Calculated properties

Q: What does hybrid DFT (HSE06) give for Co4TeO8 in P-1?
A: The calculated smallest direct gap is 2.37 eV and the calculated band gap including spin-orbit coupling is 2.25 eV.

Q: What does hybrid DFT (HSE06) give for Pt2In14Ga3O8F15 in R-3?
A: The calculated smallest direct gap is 3.07 eV, the calculated band gap including spin-orbit coupling is 3.00 eV and the calculated minimum direct band gap with spin-orbit coupling is 3.04 eV.